Simulation summary

Crystal, System, Theory, Remark, Result
pristine Cu(111), "surface Cu atom (bonded to 9 Cu, and to Cl and W of the adsorbate; 0.1 Å above the adsorbate-free surface's top heavy atom; one of 3 alike) beside the adsorbed product of the step WCl5 → WCl4* + Cl*, adsorbate coverage of 1.14 per nm²", PBEsol ΔSCF on r²SCAN+rVV10 geometries, "its lab check passed, but had no case like this; may be in another magnetic state; the product may have lower forms", "core-level Cu 2p3/2 binding energy (from the Fermi level, calibrated to one measured line) 932.52 eV; core-level Cu 2p3/2 binding-energy shift (relative to the substrate's own line) -0.29 eV"
clean Cu2O(111) slab, "surface Cu atom (bonded to 2 H and O, and to Si of the adsorbate; 0.3 Å below the adsorbate-free surface's top heavy atom) beside reacted SiH2(NEt2)2 (split into C8H21N2Si (on Cu and O) and H (on Cu)), adsorbate coverage of 0.81 per nm²", PBEsol ΔSCF on r²SCAN+rVV10 geometries, "its lab check passed, but had no case like this; another termination may be more stable; the surface is metastable, as it has a lower form; includes a rearrangement of the slab; its calibration, in a metal, may not carry over; other products may be lower; less sure for a transition metal in a compound", "core-level Cu 2p3/2 binding energy (from the vacuum level of the adsorbate-free surface, calibrated to one measured line) 938.12 eV"